formula, system, method, remark, energy of the initial state relative to the neutral site alone and HCl in the gas [eV], energy of the final state relative to the neutral site alone and HCl in the gas [eV]
O vacancy near the interface of SiO₂ on Si₀.₇₅Ge₀.₂₅(001) strained to Si, "0.9 Å into the Si0.75Ge0.25 from interface 1, total charge 0, reaction: Si-Si + HCl → Si-Cl + H-Si", HISS, one path at one site in one model; not checked against measurements, 0.65, -0.60